Relaxed structures from a DFT study of these cases:
- a 2-atom Ru cluster on hydroxylated monoclinic HfO2(-111), with 2.3 terminal OH and 2.3 bridging OH per nm²
- a single Ru adatom on hydroxylated monoclinic HfO2(-111), with 2.3 terminal OH and 2.3 bridging OH per nm²
- a 3-atom Ru cluster on hydroxylated monoclinic HfO2(-111), with 2.3 terminal OH and 2.3 bridging OH per nm²
- a 4-atom Ru cluster on hydroxylated monoclinic HfO2(-111), with 2.3 terminal OH and 2.3 bridging OH per nm²
- a 5-atom Ru cluster on hydroxylated monoclinic HfO2(-111), with 2.3 terminal OH and 2.3 bridging OH per nm²
- a 6-atom Ru cluster on hydroxylated monoclinic HfO2(-111), with 2.3 terminal OH and 2.3 bridging OH per nm²

They can include metastable forms and reference structures, such as a clean host or a free molecule. Learned potentials proposed many of the starting structures, and made any amorphous part.

A slab (H12Hf36O78Ru5, net moment 2 μB), relaxed in PBEsol with the first 45 atoms held:
131
Lattice="11.8704 0 0 -4.9449 11.0328 0 0 0 29.8" pbc="T T F"
H 5.752 0.768 2.002
H 0.146 4.445 2.002
H 6.412 8.123 2.002
O 6.536 0.736 2.554
O 0.931 4.414 2.554
O 7.197 8.091 2.554
H 7.313 2.318 2.788
H 1.708 5.995 2.788
H -3.897 9.673 2.788
O 7.826 3.063 3.194
O 2.221 6.74 3.194
O -3.384 10.418 3.194
O 10.59 0.437 3.717
O 4.985 4.115 3.717
O -0.62 7.792 3.717
O 4.18 0.523 3.891
O -1.425 4.201 3.891
O 4.84 7.878 3.891
O 1.743 1.993 4.308
Hf 9.5 2.306 4.263
O 8.008 5.67 4.308
Hf 3.895 5.984 4.263
O 2.403 9.348 4.308
Hf -1.71 9.662 4.263
Hf 6.26 0.164 4.484
O 8.253 0.694 4.527
Hf 3.756 2.563 4.467
Hf 0.655 3.842 4.484
O 2.648 4.372 4.527
Hf -1.849 6.241 4.467
Hf 6.92 7.519 4.484
O -2.957 8.05 4.527
Hf 4.416 9.918 4.467
Hf 0.508 0.409 4.787
Hf 6.773 4.087 4.787
Hf 1.168 7.764 4.787
O 5.818 2.115 5.187
O 0.212 5.793 5.187
O 6.478 9.47 5.187
O -0.556 2.245 5.378
O 5.71 5.923 5.378
O 0.105 9.6 5.378
O 8.502 3.201 5.728
O 2.897 6.879 5.728
O -2.708 10.556 5.728
O 3.71 2.799 6.429
O -1.907 6.479 6.426
O 4.378 10.144 6.438
O 6.617 0.166 6.788
O 1.01 3.84 6.785
O 7.29 7.514 6.805
O 0.213 0.291 6.948
O 6.479 3.98 6.941
O 0.852 7.661 6.943
Hf 5.486 1.989 7.279
Hf -0.119 5.656 7.3
Hf 6.155 9.319 7.289
Hf -0.264 2.287 7.53
O -1.393 4.067 7.53
O 4.208 0.423 7.567
Hf 5.997 5.971 7.56
O 4.888 7.768 7.572
Hf 0.403 9.643 7.553
O 9.636 1.663 7.717
Hf 8.52 3.493 7.745
O 4.035 5.38 7.699
Hf -2.698 10.863 7.74
Hf 2.89 7.188 7.764
O -1.579 9.039 7.761
Hf 8.359 0.1 7.994
Hf 2.745 3.845 7.997
Hf -2.829 7.445 8.021
O 1.774 1.827 8.321
O 2.428 9.173 8.326
O 8.017 5.469 8.367
O 7.244 1.948 8.524
O 1.637 5.65 8.498
O -3.983 9.303 8.563
O 4.542 3.014 8.824
O -1.179 6.5 8.835
O 5.195 10.267 8.885
O -0.263 2.593 9.556
O 6.02 6.278 9.616
O 0.436 10.064 9.56
O 8.855 3.545 9.905
O 3.297 7.273 9.886
O -2.421 10.963 9.892
O 2.436 3.733 10.091
O 3.112 11.01 10.111
O -3.165 7.331 10.193
O 0.812 7.52 10.436
Hf 1.487 1.751 10.454
Hf 7.752 5.355 10.503
Hf 2.096 9.075 10.526
O 5.625 1.482 10.737
Hf -3.626 9.371 10.732
Hf 7.622 1.965 10.754
Hf 4.492 3.275 10.771
O 0.018 5.058 10.811
Hf 5.162 10.584 10.832
O 0.212 0.149 10.872
Hf 1.989 5.756 10.919
Hf -1.045 6.893 10.853
O 6.531 3.793 10.961
O 6.31 8.787 11.042
Hf -0.597 10.989 10.985
Hf -1.22 3.437 11.08
Hf 4.982 7.127 11.114
O -1.531 9.049 11.241
O 9.665 1.563 11.431
O 4.107 5.243 11.407
O 3.275 1.744 11.54
O 3.948 9.042 11.741
O 9.449 5.122 11.772
O 0.435 2.629 12.099
O 6.696 6.294 12.15
O 0.972 10.253 12.156
H 6.512 0.031 12.503
H 1.039 3.32 12.531
O 7.285 1.273 12.683
H 7.257 6.864 12.709
O 1.938 4.614 12.813
O -3.31 9.541 12.847
Ru 2.649 7.942 12.936
H 8.091 1.157 13.212
H 2.855 4.603 13.152
Ru -1.618 8.325 13.151
Ru -1.412 6.046 13.347
Ru 0.826 6.192 13.587
H -3.921 9.794 13.554
Ru 0.568 8.516 13.673

A slab (H12Hf36O78Ru5, net moment 2 μB), relaxed in rev-vdW-DF2 with the first 45 atoms held:
131
Lattice="11.8704 0 0 -4.9449 11.0328 0 0 0 29.8" pbc="T T F"
H 5.752 0.768 2.002
H 0.146 4.445 2.002
H 6.412 8.123 2.002
O 6.536 0.736 2.554
O 0.931 4.414 2.554
O 7.197 8.091 2.554
H 7.313 2.318 2.788
H 1.708 5.995 2.788
H -3.897 9.673 2.788
O 7.826 3.063 3.194
O 2.221 6.74 3.194
O -3.384 10.418 3.194
O 10.59 0.437 3.717
O 4.985 4.115 3.717
O -0.62 7.792 3.717
O 4.18 0.523 3.891
O -1.425 4.201 3.891
O 4.84 7.878 3.891
O 1.743 1.993 4.308
Hf 9.5 2.306 4.263
O 8.008 5.67 4.308
Hf 3.895 5.984 4.263
O 2.403 9.348 4.308
Hf -1.71 9.662 4.263
Hf 6.26 0.164 4.484
O 8.253 0.694 4.527
Hf 3.756 2.563 4.467
Hf 0.655 3.842 4.484
O 2.648 4.372 4.527
Hf -1.849 6.241 4.467
Hf 6.92 7.519 4.484
O -2.957 8.05 4.527
Hf 4.416 9.918 4.467
Hf 0.508 0.409 4.787
Hf 6.773 4.087 4.787
Hf 1.168 7.764 4.787
O 5.818 2.115 5.187
O 0.212 5.793 5.187
O 6.478 9.47 5.187
O -0.556 2.245 5.378
O 5.71 5.923 5.378
O 0.105 9.6 5.378
O 8.502 3.201 5.728
O 2.897 6.879 5.728
O -2.708 10.556 5.728
O 3.703 2.796 6.444
O -1.911 6.476 6.443
O 4.372 10.139 6.452
O 6.622 0.162 6.803
O 1.015 3.838 6.802
O 7.294 7.512 6.821
O 0.21 0.286 6.968
O 6.476 3.978 6.959
O 0.85 7.657 6.963
Hf 5.487 1.992 7.301
Hf -0.117 5.659 7.324
Hf 6.155 9.323 7.311
O 4.209 0.42 7.596
Hf -0.264 2.284 7.555
O -1.394 4.067 7.556
Hf 5.998 5.967 7.587
O 4.886 7.767 7.601
Hf 0.403 9.639 7.579
O 9.635 1.655 7.731
O 4.033 5.371 7.716
Hf 8.517 3.486 7.764
Hf 2.89 7.18 7.785
O -1.581 9.029 7.774
Hf -2.699 10.854 7.759
Hf 8.356 0.093 8.024
Hf 2.743 3.834 8.031
Hf -2.829 7.433 8.051
O 1.778 1.819 8.355
O 8.018 5.464 8.4
O 2.43 9.164 8.362
O 1.632 5.646 8.541
O 7.238 1.943 8.555
O -3.987 9.293 8.603
O 4.544 3.008 8.866
O -1.168 6.498 8.885
O 5.195 10.263 8.925
O -0.266 2.586 9.595
O 0.426 10.034 9.601
O 6.013 6.268 9.658
O 8.857 3.534 9.94
O 3.294 7.267 9.936
O -2.41 10.946 9.927
O 2.43 3.72 10.143
O -3.166 7.321 10.246
O 3.105 11.004 10.16
Hf 1.489 1.738 10.503
O 0.81 7.506 10.544
Hf 7.75 5.346 10.552
Hf 2.104 9.059 10.577
O 5.623 1.46 10.772
Hf 7.618 1.955 10.822
Hf 4.49 3.26 10.828
Hf -3.624 9.357 10.791
O 0.214 0.139 10.918
O 0.023 5.044 10.888
Hf -1.062 6.878 10.923
Hf 5.16 10.579 10.885
O 6.527 3.786 11.014
Hf 1.993 5.736 11.002
Hf -0.6 10.967 11.042
Hf -1.227 3.423 11.134
O 6.308 8.773 11.083
Hf 4.982 7.12 11.175
O -1.523 9.027 11.329
O 9.667 1.552 11.494
O 4.111 5.229 11.464
O 3.27 1.723 11.617
O 9.445 5.113 11.826
O 3.941 9.045 11.808
O 0.424 2.591 12.17
O 6.697 6.281 12.222
O 0.984 10.233 12.215
H 1.022 3.254 12.629
H 1.55 11.017 12.581
O 7.279 1.341 12.775
H 7.248 6.825 12.814
O 1.963 4.579 12.905
O -3.341 9.521 12.915
Ru 2.662 7.926 13.045
H 8.065 1.263 13.341
H 2.868 4.553 13.268
Ru -1.608 8.307 13.268
Ru -1.405 6.011 13.451
H -3.973 9.783 13.601
Ru 0.845 6.149 13.731
Ru 0.583 8.485 13.837

A slab (H12Hf36O78Ru5, net moment 4 μB), relaxed in PBEsol with the first 45 atoms held:
131
Lattice="11.8704 0 0 -4.9449 11.0328 0 0 0 29.8" pbc="T T F"
H 5.752 0.768 2.002
H 0.146 4.445 2.002
H 6.412 8.123 2.002
O 6.536 0.736 2.554
O 0.931 4.414 2.554
O 7.197 8.091 2.554
H 7.313 2.318 2.788
H 1.708 5.995 2.788
H -3.897 9.673 2.788
O 7.826 3.063 3.194
O 2.221 6.74 3.194
O -3.384 10.418 3.194
O 10.59 0.437 3.717
O 4.985 4.115 3.717
O -0.62 7.792 3.717
O 4.18 0.523 3.891
O -1.425 4.201 3.891
O 4.84 7.878 3.891
O 1.743 1.993 4.308
Hf 9.5 2.306 4.263
O 8.008 5.67 4.308
Hf 3.895 5.984 4.263
O 2.403 9.348 4.308
Hf -1.71 9.662 4.263
Hf 6.26 0.164 4.484
O 8.253 0.694 4.527
Hf 3.756 2.563 4.467
Hf 0.655 3.842 4.484
O 2.648 4.372 4.527
Hf -1.849 6.241 4.467
Hf 6.92 7.519 4.484
O -2.957 8.05 4.527
Hf 4.416 9.918 4.467
Hf 0.508 0.409 4.787
Hf 6.773 4.087 4.787
Hf 1.168 7.764 4.787
O 5.818 2.115 5.187
O 0.212 5.793 5.187
O 6.478 9.47 5.187
O -0.556 2.245 5.378
O 5.71 5.923 5.378
O 0.105 9.6 5.378
O 8.502 3.201 5.728
O 2.897 6.879 5.728
O -2.708 10.556 5.728
O 3.721 2.781 6.431
O -1.892 6.476 6.427
O 4.356 10.152 6.438
O 6.634 0.163 6.816
O 1.017 3.841 6.789
O 7.271 7.53 6.788
O 0.864 7.654 6.935
O 0.205 0.307 6.951
O 6.473 3.97 6.951
Hf 5.508 1.966 7.284
Hf -0.112 5.659 7.284
Hf 6.119 9.351 7.319
O -1.394 4.103 7.538
Hf 6.002 5.974 7.54
O 4.865 7.754 7.547
Hf 0.4 9.65 7.542
O 4.221 0.411 7.557
Hf -0.274 2.298 7.574
O 9.632 1.695 7.734
Hf 8.517 3.514 7.745
O 4.031 5.344 7.715
Hf 2.906 7.171 7.747
O -1.572 9.046 7.7
Hf -2.7 10.857 7.743
Hf 2.762 3.79 7.972
Hf -2.851 7.491 7.967
Hf 8.403 0.097 8.061
O 1.778 1.806 8.328
O 8.031 5.514 8.307
O 2.396 9.136 8.353
O 1.625 5.633 8.524
O -3.968 9.314 8.519
O 7.242 1.956 8.565
O -1.069 6.659 8.845
O 4.522 2.885 8.865
O 5.139 10.245 8.883
O -0.21 2.719 9.577
O 6.005 6.303 9.562
O 0.39 9.991 9.593
O 8.839 3.656 9.873
O 3.225 7.208 9.898
O -2.353 10.894 9.899
O 2.454 3.689 10.064
O -3.17 7.381 10.073
O 3.036 10.966 10.161
Hf 1.489 1.718 10.443
Hf 7.753 5.406 10.451
Hf 2.134 9.034 10.486
O 0.244 0.14 10.709
Hf 7.608 2.021 10.714
O 6.451 3.85 10.744
Hf -3.633 9.331 10.73
Hf 4.491 3.232 10.804
O 0.001 5.111 10.82
Hf 1.99 5.623 10.754
Hf -1.111 6.914 10.799
O 6.269 8.733 10.819
O 9.698 1.632 10.973
O 0.897 7.457 10.972
Hf 5.174 10.591 10.997
O 5.683 1.45 11.125
Hf -1.288 3.533 11.112
Hf 5.016 7.132 11.084
Hf -0.594 10.842 11.082
O 4.045 5.248 11.437
O -1.579 8.968 11.445
O 3.264 1.669 11.534
O -2.338 5.419 11.571
O 3.801 8.818 11.721
O 0.506 2.724 12.127
O 6.702 6.321 12.116
O 1.05 9.967 12.141
H 1.082 3.613 12.483
H 7.222 7.055 12.542
O 8.101 2.874 12.605
H 1.651 10.572 12.632
O 1.714 4.804 12.675
O -3.827 8.704 12.799
Ru 9.312 1.299 13.098
H 7.617 3.45 13.217
H 2.544 4.709 13.172
H -2.936 8.639 13.195
Ru 4.413 9.909 13.437
Ru -0.238 1.249 13.519
Ru 6.702 10.029 13.698
Ru 10.042 0.442 15.198

A slab (H12Hf36O78Ru5, net moment 2 μB), relaxed in rev-vdW-DF2 with the first 45 atoms held:
131
Lattice="11.8704 0 0 -4.9449 11.0328 0 0 0 29.8" pbc="T T F"
H 5.752 0.768 2.002
H 0.146 4.445 2.002
H 6.412 8.123 2.002
O 6.536 0.736 2.554
O 0.931 4.414 2.554
O 7.197 8.091 2.554
H 7.313 2.318 2.788
H 1.708 5.995 2.788
H -3.897 9.673 2.788
O 7.826 3.063 3.194
O 2.221 6.74 3.194
O -3.384 10.418 3.194
O 10.59 0.437 3.717
O 4.985 4.115 3.717
O -0.62 7.792 3.717
O 4.18 0.523 3.891
O -1.425 4.201 3.891
O 4.84 7.878 3.891
O 1.743 1.993 4.308
Hf 9.5 2.306 4.263
O 8.008 5.67 4.308
Hf 3.895 5.984 4.263
O 2.403 9.348 4.308
Hf -1.71 9.662 4.263
Hf 6.26 0.164 4.484
O 8.253 0.694 4.527
Hf 3.756 2.563 4.467
Hf 0.655 3.842 4.484
O 2.648 4.372 4.527
Hf -1.849 6.241 4.467
Hf 6.92 7.519 4.484
O -2.957 8.05 4.527
Hf 4.416 9.918 4.467
Hf 0.508 0.409 4.787
Hf 6.773 4.087 4.787
Hf 1.168 7.764 4.787
O 5.818 2.115 5.187
O 0.212 5.793 5.187
O 6.478 9.47 5.187
O -0.556 2.245 5.378
O 5.71 5.923 5.378
O 0.105 9.6 5.378
O 8.502 3.201 5.728
O 2.897 6.879 5.728
O -2.708 10.556 5.728
O 3.714 2.781 6.449
O -1.898 6.471 6.442
O 4.351 10.148 6.453
O 6.637 0.163 6.833
O 1.021 3.832 6.805
O 7.276 7.529 6.803
O 0.203 0.302 6.97
O 6.469 3.964 6.971
O 0.86 7.652 6.953
Hf 5.505 1.97 7.308
Hf -0.108 5.66 7.306
Hf 6.12 9.352 7.342
O 4.219 0.409 7.581
Hf -0.275 2.292 7.601
O -1.394 4.099 7.57
Hf 6.002 5.971 7.567
O 4.864 7.752 7.574
Hf 0.401 9.646 7.568
O 9.628 1.685 7.748
O 4.033 5.333 7.734
O -1.575 9.038 7.714
Hf 8.515 3.507 7.762
Hf 2.903 7.161 7.769
Hf -2.7 10.848 7.76
Hf 2.758 3.782 8.011
Hf -2.852 7.478 7.997
Hf 8.402 0.084 8.091
O 8.032 5.508 8.338
O 1.779 1.796 8.367
O 2.399 9.13 8.386
O 7.237 1.95 8.607
O 1.621 5.623 8.551
O -3.976 9.311 8.564
O 4.521 2.874 8.917
O -1.066 6.653 8.885
O 5.148 10.241 8.925
O -0.216 2.687 9.624
O 6.005 6.301 9.604
O 0.385 9.985 9.633
O 8.846 3.653 9.909
O 3.228 7.193 9.937
O -2.354 10.889 9.935
O 2.444 3.677 10.128
O -3.173 7.367 10.122
O 3.03 10.955 10.213
Hf 1.49 1.7 10.491
Hf 7.752 5.399 10.502
Hf 2.134 9.019 10.534
Hf 7.614 2.008 10.767
O 6.456 3.837 10.8
Hf 1.99 5.611 10.845
Hf -3.629 9.314 10.791
O 0.253 0.128 10.862
Hf 4.489 3.221 10.872
O -0.004 5.085 10.851
Hf -1.11 6.9 10.854
O 6.274 8.728 10.899
O 9.695 1.617 11.032
O 0.892 7.45 11.02
Hf 5.012 7.122 11.146
Hf 5.153 10.583 11.062
Hf -0.595 10.83 11.143
O 5.684 1.435 11.191
Hf -1.302 3.524 11.164
O 4.062 5.232 11.497
O -1.579 8.953 11.502
O 3.25 1.649 11.616
O -2.345 5.405 11.648
O 3.802 8.809 11.773
O 0.48 2.701 12.225
O 6.703 6.297 12.191
O 1.046 9.944 12.214
H 1.017 3.509 12.584
O 8.111 2.822 12.692
H 7.22 6.999 12.654
H 1.625 10.534 12.742
O 1.71 4.934 12.784
O -3.816 8.785 12.908
Ru 9.333 1.202 13.235
H 7.589 3.385 13.286
H 2.507 4.903 13.338
H -2.917 8.72 13.284
Ru 4.435 9.851 13.557
Ru -0.271 1.214 13.699
Ru 6.68 10.021 13.972
Ru 9.994 0.32 15.422

A slab (H12Hf36O78Ru6, net moment 2 μB), relaxed in r2SCAN+rVV10 with the first 45 atoms held:
132
Lattice="11.8704 0 0 -4.9449 11.0328 0 0 0 29.8" pbc="T T F"
H 5.752 0.768 2.002
H 0.146 4.445 2.002
H 6.412 8.123 2.002
O 6.536 0.736 2.554
O 0.931 4.414 2.554
O 7.197 8.091 2.554
H 7.313 2.318 2.788
H 1.708 5.995 2.788
H -3.897 9.673 2.788
O 7.826 3.063 3.194
O 2.221 6.74 3.194
O -3.384 10.418 3.194
O 10.59 0.437 3.717
O 4.985 4.115 3.717
O -0.62 7.792 3.717
O 4.18 0.523 3.891
O -1.425 4.201 3.891
O 4.84 7.878 3.891
O 1.743 1.993 4.308
Hf 9.5 2.306 4.263
O 8.008 5.67 4.308
Hf 3.895 5.984 4.263
O 2.403 9.348 4.308
Hf -1.71 9.662 4.263
Hf 6.26 0.164 4.484
O 8.253 0.694 4.527
Hf 3.756 2.563 4.467
Hf 0.655 3.842 4.484
O 2.648 4.372 4.527
Hf -1.849 6.241 4.467
Hf 6.92 7.519 4.484
O -2.957 8.05 4.527
Hf 4.416 9.918 4.467
Hf 0.508 0.409 4.787
Hf 6.773 4.087 4.787
Hf 1.168 7.764 4.787
O 5.818 2.115 5.187
O 0.212 5.793 5.187
O 6.478 9.47 5.187
O -0.556 2.245 5.378
O 5.71 5.923 5.378
O 0.105 9.6 5.378
O 8.502 3.201 5.728
O 2.897 6.879 5.728
O -2.708 10.556 5.728
O 3.684 2.772 6.433
O -1.909 6.462 6.436
O 4.376 10.134 6.431
O 6.61 0.139 6.801
O 1.023 3.816 6.787
O 7.278 7.5 6.792
O 6.475 3.986 6.937
O 0.854 7.659 6.945
O 0.222 0.309 6.957
Hf 5.466 1.984 7.295
Hf -0.098 5.649 7.284
Hf 6.161 9.32 7.29
Hf -0.257 2.299 7.528
O 4.217 0.395 7.623
O -1.385 4.088 7.564
Hf 5.985 5.959 7.565
O 4.888 7.767 7.617
Hf 0.386 9.631 7.582
O 9.649 1.675 7.706
Hf 8.515 3.5 7.728
O 4.027 5.362 7.658
O -1.597 9.024 7.694
Hf 2.888 7.148 7.751
Hf -2.695 10.839 7.765
Hf 8.362 0.113 7.96
Hf -2.856 7.471 7.997
Hf 2.778 3.834 8.052
O 2.461 9.143 8.332
O 1.77 1.821 8.405
O 8.02 5.479 8.351
O 7.26 1.959 8.48
O 1.611 5.633 8.469
O -3.997 9.288 8.537
O 4.534 2.963 8.811
O -1.084 6.604 8.872
O 5.207 10.296 8.859
O -0.243 2.669 9.581
O 5.93 6.225 9.629
O 0.401 9.807 9.616
O 8.878 3.529 9.881
O 3.202 7.173 9.907
O -2.428 10.83 9.906
O -3.234 7.329 10.117
O 3.082 11.031 10.06
O 2.637 3.921 10.206
Hf 2.135 9.015 10.439
Hf 1.396 1.649 10.469
Hf 7.739 5.365 10.453
Hf 7.619 1.946 10.717
O 6.544 3.755 10.674
O 5.688 1.273 10.758
Hf -1.105 6.838 10.816
Hf 5.145 10.604 10.794
O 0.219 0.115 10.923
Hf 4.625 3.076 10.853
Hf -3.546 9.305 10.863
O 0.045 5.048 10.988
Hf -1.29 3.48 11.055
Hf 4.969 7.307 11.058
O 0.926 7.434 11.082
O 6.32 8.822 11.078
Hf 2.032 5.665 11.159
Hf -0.67 10.765 11.171
O 3.226 1.657 11.299
O -1.516 8.773 11.306
O 9.646 1.548 11.409
O 3.906 9.111 11.505
O -2.373 5.316 11.582
O 0.328 2.614 12.139
O 6.557 6.165 12.119
O 1.118 9.857 12.249
O 3.728 6.29 12.251
H 0.877 9.016 12.668
O 7.521 2.312 12.802
H 0.352 2.008 12.892
H 7.035 6.507 12.883
O -3.624 9.133 12.97
Ru 4.608 4.591 13.059
H 0.581 4.891 13.177
O 1.483 5.229 13.189
Ru 3.254 1.886 13.33
H 8.256 1.99 13.333
H 7.374 9.191 13.369
Ru -2.167 10.566 13.621
Ru 5.014 0.181 13.678
Ru 5.665 2.578 13.755
Ru 2.726 3.875 14.208

A slab (H12Hf36O78Ru6, net moment 4 μB), relaxed in r2SCAN+rVV10 with the first 45 atoms held:
132
Lattice="11.8704 0 0 -4.9449 11.0328 0 0 0 29.8" pbc="T T F"
H 5.752 0.768 2.002
H 0.146 4.445 2.002
H 6.412 8.123 2.002
O 6.536 0.736 2.554
O 0.931 4.414 2.554
O 7.197 8.091 2.554
H 7.313 2.318 2.788
H 1.708 5.995 2.788
H -3.897 9.673 2.788
O 7.826 3.063 3.194
O 2.221 6.74 3.194
O -3.384 10.418 3.194
O 10.59 0.437 3.717
O 4.985 4.115 3.717
O -0.62 7.792 3.717
O 4.18 0.523 3.891
O -1.425 4.201 3.891
O 4.84 7.878 3.891
O 1.743 1.993 4.308
Hf 9.5 2.306 4.263
O 8.008 5.67 4.308
Hf 3.895 5.984 4.263
O 2.403 9.348 4.308
Hf -1.71 9.662 4.263
Hf 6.26 0.164 4.484
O 8.253 0.694 4.527
Hf 3.756 2.563 4.467
Hf 0.655 3.842 4.484
O 2.648 4.372 4.527
Hf -1.849 6.241 4.467
Hf 6.92 7.519 4.484
O -2.957 8.05 4.527
Hf 4.416 9.918 4.467
Hf 0.508 0.409 4.787
Hf 6.773 4.087 4.787
Hf 1.168 7.764 4.787
O 5.818 2.115 5.187
O 0.212 5.793 5.187
O 6.478 9.47 5.187
O -0.556 2.245 5.378
O 5.71 5.923 5.378
O 0.105 9.6 5.378
O 8.502 3.201 5.728
O 2.897 6.879 5.728
O -2.708 10.556 5.728
O 3.708 2.789 6.424
O -1.914 6.462 6.442
O 4.38 10.129 6.44
O 6.623 0.151 6.789
O 1.001 3.854 6.784
O 7.292 7.52 6.82
O 6.462 3.975 6.936
O 0.203 0.284 6.955
O 0.865 7.662 6.954
Hf 5.495 1.979 7.288
Hf -0.146 5.677 7.32
Hf 6.171 9.327 7.301
O 4.213 0.423 7.546
Hf -0.27 2.291 7.535
Hf 6 5.968 7.54
O -1.395 4.077 7.58
O 4.885 7.77 7.577
Hf 0.379 9.65 7.583
O 9.633 1.659 7.696
O 4.024 5.37 7.688
Hf 2.909 7.181 7.742
O -1.585 9.043 7.712
Hf -2.692 10.863 7.74
Hf 8.51 3.483 7.752
Hf 8.364 0.109 7.982
Hf 2.751 3.809 7.954
Hf -2.813 7.451 8.063
O 1.76 1.836 8.297
O 8.002 5.452 8.35
O 2.441 9.157 8.34
O 7.225 1.944 8.515
O 1.628 5.649 8.526
O -3.958 9.304 8.594
O 4.534 2.993 8.836
O -1.102 6.594 8.889
O 5.203 10.266 8.889
O -0.273 2.572 9.568
O 5.978 6.286 9.592
O 0.442 10.04 9.588
O -2.365 11.014 9.845
O 8.817 3.5 9.897
O 3.232 7.223 9.902
O 8.049 -0.001 10.085
O 2.419 3.707 10.053
O -3.23 7.261 10.153
Hf 1.485 1.725 10.449
Hf 2.137 9.073 10.445
Hf 7.719 5.344 10.476
Hf 1.976 5.639 10.735
O 5.572 1.418 10.809
Hf 7.569 1.921 10.797
Hf 4.49 3.256 10.789
O -0.003 5.039 10.84
Hf -3.554 9.365 10.773
Hf 5.172 10.577 10.837
O 0.236 0.138 10.878
O 0.919 7.488 10.876
O -1.473 8.924 10.944
O 6.494 3.771 10.97
Hf -1.118 6.863 10.992
Hf -1.265 3.412 11.08
Hf 5.012 7.171 11.081
O 6.356 8.789 11.109
Hf -0.698 10.91 11.115
O 9.66 1.552 11.444
O 4.013 5.296 11.434
O 3.916 9.023 11.549
O 3.249 1.802 11.561
O 9.4 5.101 11.693
O 0.434 2.626 12.115
O 6.644 6.282 12.136
O 1.053 10.052 12.164
H 0.956 3.334 12.543
O -2.497 10.468 12.481
H 1.59 10.821 12.546
H 7.223 6.884 12.641
O 7.298 1.238 12.714
O 1.756 5.003 12.801
H 2.053 0.083 13.074
Ru -2.015 8.407 13.059
H 2.613 4.983 13.242
H 8.084 1.199 13.265
Ru -2.007 6.013 13.533
Ru 0.344 8.39 13.47
Ru 0.238 6.089 13.825
Ru -2.389 7.505 15.271
Ru -0.134 7.666 15.615

A slab (H12Hf36O78Ru6, net moment 2 μB), relaxed in r2SCAN+rVV10 with the first 45 atoms held:
132
Lattice="11.8704 0 0 -4.9449 11.0328 0 0 0 29.8" pbc="T T F"
H 5.752 0.768 2.002
H 0.146 4.445 2.002
H 6.412 8.123 2.002
O 6.536 0.736 2.554
O 0.931 4.414 2.554
O 7.197 8.091 2.554
H 7.313 2.318 2.788
H 1.708 5.995 2.788
H -3.897 9.673 2.788
O 7.826 3.063 3.194
O 2.221 6.74 3.194
O -3.384 10.418 3.194
O 10.59 0.437 3.717
O 4.985 4.115 3.717
O -0.62 7.792 3.717
O 4.18 0.523 3.891
O -1.425 4.201 3.891
O 4.84 7.878 3.891
O 1.743 1.993 4.308
Hf 9.5 2.306 4.263
O 8.008 5.67 4.308
Hf 3.895 5.984 4.263
O 2.403 9.348 4.308
Hf -1.71 9.662 4.263
Hf 6.26 0.164 4.484
O 8.253 0.694 4.527
Hf 3.756 2.563 4.467
Hf 0.655 3.842 4.484
O 2.648 4.372 4.527
Hf -1.849 6.241 4.467
Hf 6.92 7.519 4.484
O -2.957 8.05 4.527
Hf 4.416 9.918 4.467
Hf 0.508 0.409 4.787
Hf 6.773 4.087 4.787
Hf 1.168 7.764 4.787
O 5.818 2.115 5.187
O 0.212 5.793 5.187
O 6.478 9.47 5.187
O -0.556 2.245 5.378
O 5.71 5.923 5.378
O 0.105 9.6 5.378
O 8.502 3.201 5.728
O 2.897 6.879 5.728
O -2.708 10.556 5.728
O 3.719 2.78 6.432
O -1.894 6.472 6.427
O 4.358 10.151 6.439
O 6.634 0.161 6.814
O 1.016 3.832 6.784
O 7.273 7.528 6.789
O 0.862 7.658 6.939
O 0.202 0.304 6.953
O 6.471 3.969 6.953
Hf 5.506 1.97 7.291
Hf -0.11 5.662 7.289
Hf 6.121 9.353 7.331
O -1.392 4.102 7.548
Hf 5.999 5.972 7.543
O 4.868 7.755 7.549
Hf 0.398 9.649 7.545
O 4.223 0.411 7.562
Hf -0.274 2.29 7.563
O 9.63 1.69 7.737
Hf 8.519 3.515 7.739
O 4.033 5.34 7.711
O -1.574 9.045 7.698
Hf -2.695 10.854 7.746
Hf 2.91 7.17 7.75
Hf 2.76 3.79 7.972
Hf -2.852 7.487 7.965
Hf 8.404 0.088 8.054
O 1.783 1.802 8.329
O 8.037 5.508 8.308
O 2.404 9.141 8.358
O 1.627 5.628 8.508
O -3.97 9.316 8.529
O 7.242 1.956 8.563
O -1.069 6.666 8.845
O 4.522 2.89 8.874
O 5.136 10.241 8.894
O -0.205 2.709 9.566
O 6.014 6.311 9.563
O 0.398 9.998 9.597
O 8.838 3.641 9.875
O 3.228 7.192 9.89
O -2.35 10.899 9.903
O 2.447 3.685 10.073
O -3.171 7.381 10.073
O 3.05 10.987 10.179
Hf 1.497 1.71 10.441
Hf 7.749 5.408 10.457
Hf 2.136 9.03 10.487
O 0.241 0.149 10.717
Hf 7.616 2.012 10.711
Hf 4.496 3.234 10.817
O 6.468 3.835 10.751
O 0.001 5.111 10.781
Hf 1.995 5.619 10.776
Hf -1.109 6.925 10.8
Hf -3.635 9.323 10.752
O 0.899 7.46 10.947
O 6.276 8.742 10.862
Hf 5.169 10.6 11.025
O 5.686 1.448 11.11
O 9.709 1.646 11.068
Hf -1.283 3.556 11.054
Hf 5.014 7.125 11.095
Hf -0.59 10.845 11.088
O 4.063 5.24 11.424
O -1.567 8.969 11.431
O 3.259 1.669 11.548
O -2.336 5.411 11.564
O 3.812 8.805 11.68
O 0.46 2.722 12.141
O 6.696 6.282 12.112
O 1.048 9.95 12.14
H 0.992 3.523 12.5
H 7.225 6.962 12.578
O 8.033 2.673 12.688
O 1.702 4.925 12.694
O -3.787 8.574 12.791
H 1.599 10.437 12.772
H -2.916 8.562 13.207
Ru 9.335 1.132 13.263
H 7.431 3.105 13.299
H 2.474 4.891 13.266
Ru 4.437 9.734 13.491
Ru -0.256 1.196 13.569
Ru 6.684 9.826 13.737
Ru 9.075 0.093 15.366
Ru 11.344 0.225 15.615
